PBEsol predicts that Nb3Co4Cu (space group I4/mmm) has a bulk modulus B of 229 GPa.
PET-MAD-S 1.6 (machine-learned potential) predicts that MoTiCN (space group No. 164) has a bulk modulus B of 252 GPa.